Simulation summary

Task: estimate the r²SCAN result for monoclinic SnRuS in P2_1/c, #14.
Answer: d_NN(Ru–S) 2.29 angstrom and d_NN(Sn–S) 2.70 angstrom

Q: What does r²SCAN give for monoclinic Cs4PuF7 in C2/m, #12?
A: The d_NN(Pu–F) is 2.25 angstrom and the d_NN(Cs–F) is 2.74 angstrom.

Q: What does r²SCAN give for Cs2CeGe3O9 in P63/m?
A: The d_NN(Ge–O) is 1.73 angstrom, the d_NN(Ce–O) is 2.24 angstrom and the d_NN(Cs–O) is 3.14 angstrom.

Q: What does r²SCAN give for hexagonal BaZn5 in P6/mmm, #191?
A: The shortest Zn–Zn distance is 2.68 angstrom and the d_NN(Ba–Zn) is 3.27 angstrom.

Q: What does r²SCAN give for tetragonal Pd9Pt2Zn in P4/mmm, #123?
A: The shortest Pd–Pd distance is 2.73 angstrom, the d_NN(Pd–Zn) is 2.73 angstrom and the d_NN(Pd–Pt) is 2.75 angstrom.

Task: estimate the r²SCAN+rVV10 result for BaLaAuTe2Se in Cmcm.
Answer: d_NN(Au–Se) 2.74 angstrom, d_NN(Au–Te) 2.76 angstrom, d_NN(La–Se) 3.01 angstrom and d_NN(Ba–Se) 3.28 angstrom

Q: What does r²SCAN give for tetragonal Sc5Al2Sn in I4/mcm, #140?
A: The d_NN(Sc–Al) is 2.87 angstrom and the d_NN(Sc–Sn) is 3.03 angstrom.

Task: estimate the r²SCAN result for orthorhombic HfZn in Cmcm, #63.
Answer: shortest Zn–Zn distance 2.52 angstrom and d_NN(Hf–Zn) 2.83 angstrom

Task: estimate the r²SCAN result for monoclinic CsBiCr2O8 in C2/m, #12.
Answer: d_NN(Cr–O) 1.60 angstrom, d_NN(Bi–O) 2.31 angstrom and d_NN(Cs–O) 3.12 angstrom

Q: What does r²SCAN give for orthorhombic SrMg5Cu2 in Immm, #71?
A: The d_NN(Mg–Cu) is 2.61 angstrom and the d_NN(Sr–Cu) is 3.35 angstrom.

Q: What does r²SCAN+U give for tetragonal LaMoO4 in I4_1/a, #88?
A: The d_NN(Mo–O) is 1.85 angstrom and the d_NN(La–O) is 2.48 angstrom.

Task: estimate the r²SCAN+rVV10 result for orthorhombic ZrSeCl in Pmmn, #59.
Answer: d_NN(Zr–Cl) 2.59 angstrom and d_NN(Zr–Se) 2.66 angstrom

Q: What does r²SCAN+U give for orthorhombic Zn(VO)2(PO4)2 in Fdd2, #43?
A: The d_NN(P–O) is 1.52 angstrom, the d_NN(V–O) is 1.64 angstrom and the d_NN(Zn–O) is 2.19 angstrom.

Task: estimate the r²SCAN result for trigonal NaZnGaF6 in P-31c, #163.
Answer: d_NN(Ga–F) 1.90 angstrom, d_NN(Zn–F) 2.03 angstrom and d_NN(Na–F) 2.32 angstrom

Task: estimate the r²SCAN result for monoclinic K2RuCl2F4 in C2/m, #12.
Answer: d_NN(Ru–F) 1.92 angstrom, d_NN(Ru–Cl) 2.35 angstrom and d_NN(K–F) 2.65 angstrom

Task: estimate the r²SCAN result for trigonal Pb3P6O6N8 in P-3, #147.
Answer: d_NN(P–O) 1.53 angstrom, d_NN(P–N) 1.59 angstrom and d_NN(Pb–O) 2.64 angstrom

Q: What does r²SCAN give for WPt6Au in P4/mmm?
A: The shortest Pt–Pt distance is 2.72 angstrom, the d_NN(W–Pt) is 2.72 angstrom and the d_NN(Pt–Au) is 2.81 angstrom.

Task: estimate the r²SCAN+rVV10 result for ZnInCl5 in C2/c.
Answer: d_NN(Zn–Cl) 2.24 angstrom and d_NN(In–Cl) 2.50 angstrom

Q: What does r²SCAN give for Ba2RhCuGa6 in R-3m?
A: The d_NN(Rh–Ga) is 2.45 angstrom, the d_NN(Cu–Ga) is 2.53 angstrom and the d_NN(Ba–Ga) is 3.51 angstrom.

Task: estimate the r²SCAN result for CrFeIr in P-6m2.
Answer: d_NN(Cr–Fe) 2.39 angstrom and shortest Ir–Ir distance 2.64 angstrom

Q: What does r²SCAN give for rhombohedral Ti13Co8Al9 in R3m, #160?
A: The d_NN(Co–Al) is 2.40 angstrom and the d_NN(Ti–Co) is 2.40 angstrom.

Q: What does r²SCAN+U give for Ag2NiMnO4 in P2/m?
A: The d_NN(Mn–O) is 1.90 angstrom, the d_NN(Ni–O) is 2.03 angstrom and the d_NN(Ag–O) is 2.08 angstrom.

Task: estimate the r²SCAN result for rhombohedral Sr2YRh9 in R-3m, #166.
Answer: shortest Rh–Rh distance 2.57 angstrom, d_NN(Y–Rh) 3.06 angstrom and d_NN(Sr–Rh) 3.12 angstrom

Task: estimate the r²SCAN+rVV10 result for cubic RaAt2 in Fm-3m, #225.
Answer: d_NN(Ra–At) 3.74 angstrom